## H12Si108 model of a-Si:H with 10% H, reaction Si-Si + CH3OH → Si-OCH3 + H-Si of one molecule with one Si-Si bond, at one 2.47 Å bond selected for its low-energy transition state, attacked Si coordinated to 4 Si, leaving Si to 4 Si at 102°, 104° and 135° to that bond
r2SCAN+rVV10 results
remark: a learned potential made the glass; some cells of the glass have a lower form
zero-point correction to the reaction energy (from the free gas and the empty glass): -0.01 eV

## fivefold-coordinated site on GaF3(01-12), ligand transfer F* + NbCl5 → Cl* + NbFCl4, which hands Cl to a top Ga atom (originally bonded to 5 F), 2.01 nm² surface cell
r2SCAN+rVV10 results
remark: the ligand ends on another atom
zero-point correction to the reaction energy (from the separated reactants to the separated products): 0.00 eV

## adsorbate-free Ni(100), etch step ClF3(g) → Cl (on 4 Ni) + 3 F (each on 2 Ni) (ClF3 breaking its Cl-F bond), 0.96 nm² surface cell
r2SCAN+rVV10 results
zero-point correction to the reaction energy (from the separated reactants to the product): 0.00 eV

## clean (111) surface of Pt, reaction AlMe3 → AlMe2* + Me* (dissociative adsorption), 1.07 nm² surface cell
r2SCAN+rVV10 results
remark: its electronic state is in doubt; other bonds change too
zero-point correction to the reaction energy (from the separated reactants to the product): 0.11 eV